Calculated properties

DFT (PBE) predicts that a (11-20) slab of HgZnSeTe (space group R3m, no. 160) (8.8 Å slab) has an electron affinity χ of 4.23 eV. SevenNet-0 (machine-learned potential) predicts that wurtzite SiGe (space group P63mc) has a V/N of 22.1 Å3/atom. MACE-MPA-0 (machine-learned potential) predicts that a (0001) slab of h-MgO (space group P6_3/mmc, no. 194) (6.3 Å slab) has a surface energy per unit area of 0.79 J/m^2. As measured, MgO (Fm-3m) has a mean surface energy of 1.04 J/m² (powder, smoke particles, heat of solution). DFT (PBE) gives CoPt2Ni (space group Pmmm, no. 47) an enthalpy of formation of -0.10 eV/atom. DFT (PBEsol) predicts that a (001)-oriented slab of WMo (~9 Å thick ({110} of the parent cubic lattice)) has an E_vac − E_F of 4.80 eV. HSE06@PBE gives a (11-20) slab of InAlN2 (space group P3m1, no. 156) (9.9 Å slab) an ionization potential of 6.07 eV. DFT (PBEsol) gives a (001) slab of W2Mo (space group I4/mmm, no. 139) (14.2 Å slab) a mean density of states in a window of roughly ±0.2 eV centred on E_F of 0.811 states/eV per atom. optB88-vdW predicts that a (10-10) slab of Ti2HfCN2 (space group P-3m1, no. 164) (8.0 Å slab) has a mean density of states in a window of roughly ±0.2 eV centred on E_F of 0.413 states/eV per atom.